formula; case; method; remark; result
polar orthorhombic (Pca21) HfO2 with Mg on 3.12% of the cation sites and compensating vacancies on 1.56% of the O sites; stress-free, one quasi-random Hf31MgO63 cell, single domain, axis 1 the long one and 3 along the polarization as counted from fluorite; LDA; not checked against measurements; "piezoelectric modulus e33 -1.33 C/m²; piezoelectric modulus e31 -1.12 C/m²; piezoelectric modulus e32 -1.32 C/m²; piezoelectric modulus e15 -0.15 C/m²; piezoelectric modulus e24 0.69 C/m²"
wurtzite AlN in which Zn replaces 18.8% of the cations and 6.25% of the N sites are left vacant for charge compensation; zero stress, single Al39Zn9N45 SQS, monodomain state; PBEsol; not checked against measurements; "piezoelectric modulus e33 1.44 C/m²; piezoelectric modulus e31 -0.51 C/m²; piezoelectric modulus e15 -0.31 C/m²; e31,f -1.01 C/m²"